Simulation summary

| Crystal | Case | Method | Remark | Result |
|---|---|---|---|---|
| m-HfO$_2$ | P$_{Hf}$ | r2SCAN with HSE06 band edges | this method missed its lab check on levels | zero-phonon line energy E$_{ZPL}$ for capture of an electron by the defect with charge 0 3.00 eV; reorganization energy for electron capture by the q = 0 defect 1.42 eV; average phonon energy for electron capture in charge state 0 88 meV; lower bound on the HR factor for electron capture at charge 0 16.2; classical barrier for nonradiative electron capture in the 0 charge state 0.44 eV; spectral width of the emission at T = 300 K (e⁻ capture, initial q = 0) 0.86 eV |
| a-TiO$_2$ slab with 4.1 surface OH per nm² | reaction O-H* + Hf(NMe2)4 → O-Hf(NMe2)3* + HNMe2 (Hf(NMe2)4 = tetrakis(dimethylamido)hafnium) at a full inhibitor layer of (dimethylamino)trimethylsilane (bound by SiMe3(NMe2) + H* → SiC3H9* + C2H7N; 3.4 per nm²), less one molecule per cell,, 1.46 nm² supercell | rev-vdW-DF2//r2SCAN+rVV10 | not checked against measurements; one patch of a glass that a learned potential made | energy of the transition state with respect to the separated reactants -0.71 eV; E$_{TS}$ − E$_{IS}$, with the adsorbed state as initial state (IS) 0.10 eV; change in transition-state energy on inhibition, inhibited minus uninhibited, most favourable site on each surface 1.06 eV; reaction energy from the separated reactants to the adsorbed products -1.80 eV; overall reaction energy, separated reactants to separated products -1.20 eV |
| Co(CH3C(O)CHC(CH2)O) adsorbed on Co(0001) | - | rev-vdW-DF2 | - | Bader charge on the adsorbate (net) -0.98 e; adsorbate-induced work function change, one adsorbate per 0.85 nm² -0.71 eV; highest adsorbate normal-mode frequency (harmonic approximation) 3082 cm⁻¹ |
| amorphous SiO$_2$ surface with 1.4 free OH/nm² | etch step (*O)2SiF2 + H2O(g) → (*O)SiF2(OH) + *OH (H2O breaking the Si-O back bond; once the site has reacted with 1 HF), Si site with initial bond lengths Si-F 1.58, 1.58 Å and Si-O 1.59, 1.60 Å, breaking the 1.60 Å bond, 1.45 nm² cell | transition-state theory on rev-vdW-DF2//r2SCAN+rVV10 | r2SCAN+rVV10 missed its lab check on barriers; one patch of a glass that a learned potential made; one site of one small amorphous model; the surface is metastable, as it has a lower form | base-10 logarithm of the reaction rate in s⁻¹ per unoccupied site, starting from the gaseous reactant at 1 Torr and 25 °C -7.9; base-10 logarithm of the reaction rate in s⁻¹ per unoccupied site, starting from the gaseous reactant at 1 Torr and 250 °C -3.6; base-10 logarithm of the reaction rate in s⁻¹ per unoccupied site, starting from the gaseous reactant at 1 Torr and 600 °C -1.3; common logarithm of the rate coefficient in s⁻¹ for crossing the barrier from the adsorbed state at 25 °C -3.1; common logarithm of the rate coefficient in s⁻¹ for crossing the barrier from the adsorbed state at 250 °C 3.1; common logarithm of the rate coefficient in s⁻¹ for crossing the barrier from the adsorbed state at 600 °C 6.4 |
| reaction Ir(MeCp)* → Ir(cyclo[C(CH2)CHCHCHCH])* + H* on Ir(111) | - | harmonic transition-state theory on rev-vdW-DF2 | this method missed its lab check on barriers; the barrier may be too low, as DFT didn't follow the whole path | log10 of the rate constant of the forward reaction in s⁻¹ at 200 °C 3.4; log10 of the rate constant of the forward reaction in s⁻¹ at 300 °C 4.9; log10 of the rate constant of the forward reaction in s⁻¹ at 400 °C 6.0; log10 of the reverse rate constant in s⁻¹ at 300 °C, per site at unit coverages 5.9 |
| amorphous In2O3 | O atom (bonded to 4 In; 2.78 Å from the defect) at interstitial H (charge -1; as H on metal; nearest metals In at 1.9 Å, In at 1.9 Å, In at 2.6 Å, In at 2.6 Å and In at 3.8 Å) | HSE06 on r2SCAN geometries | such values missed their lab check; a learned potential made the glass; usually not the lowest form at this charge | NQCC C_Q for ¹⁷O -2.71 MHz |
| aqueous oxidation of the Si-Si bond of SiF-Si at a corner of a ten-atom cage cut from silicon and capped with H, as on a (111) face (a cluster model of silicon) by peracetic acid | 3 extra explicit H2O, [etchant] = 1 M, multistep oxidation pathway | ωB97M-V/C-PCM//B3LYP-D4 | this method missed its lab check | activation free energy at 25 °C (largest rise from the reactants or any earlier minimum) 107.7 kJ/mol; log10(k$_{Eyring}$/s⁻¹) per bond at 25 °C with 1 mol/L etchant -6.1 |
| CNC(CH2)NC adsorbed on Ru(0001) | - | optB88-vdW//rev-vdW-DF2 | the same calculation in rev-vdW-DF2 missed its lab check | formation energy (gas-phase references: CH$_4$, NH$_3$, H$_2$) 5.37 eV |
| O vacancy near the interface of amorphous HfO$_2$ on single-layer WS$_2$ | 4.2 Å from interface 1 in a-HfO$_2$, coordinated by 3 Hf | TASK | one site in one model; shallow levels aren't counted; a lower structure may be missing | thermodynamically stable charge state over the entire 1L-WS$_2$ band gap 2 e |
| bare W(110) slab | reaction [C6H13S]* + HfCl4 → Cl* + [C6H13S]HfCl3 at a full inhibitor layer of hexanethiol (bound by HexSH → C6H13S* + ½ H2; 6.1 per nm²), 1.48 nm² supercell | rev-vdW-DF2//r2SCAN+rVV10 | not checked against measurements | overall reaction energy, separated reactants to separated products 2.50 eV |
| amorphous indium gallium zinc oxide with an atomic ratio of In:Ga:Zn = 2:1:1 | O atom (bonded to 2 In and 1 Zn; 2.77 Å from the defect) at an O vacancy (charge 0; the missing O was bonded to 3 In and 1 Zn; nearest metals Zn at 1.8 Å, In at 1.9 Å, In at 2.1 Å, In at 2.2 Å and In at 3.6 Å) | HSE06 on r2SCAN geometries | such values missed their lab check; a learned potential made the glass; includes a lasting rearrangement of the glass; the sign means little, as η is near 1 | NQCC C_Q for ¹⁷O 2.69 MHz |
| thermal ALD of NiSi on Ni/Si-terminated NiSi(111) from NiCp(NO), then SiHCl3, then H2 | doses: 10 Pa for 2 s then 100 Pa for 10 s then 100 Pa for 10 s, with 5 s purges | a mean-field microkinetic model on rev-vdW-DF2 (worse than guessing on published processes) | this model missed its lab check; the model has no sink for the precursor's carbon, so any that stays limits growth; saturation is unsure, as dense layers rebuild the surface; no growth of NiSi, with solid Si3N4 favoured; that may be false, as this functional puts deposition too far uphill; not yet steady | net Ni atom uptake per ALD cycle at 100 °C 0.0094 atoms/nm²; net Si atom uptake per ALD cycle at 100 °C 0.00 atoms/nm² |